Simulation summary

compound  symmetry  case  method  density of states within about 0.4 eV of the Fermi level [states/eV per atom]
Ni6PtGe4  P3m1  Sb substituting for Ge (site 1 of 4), 1 in 12  rMS-RPBEl  0.482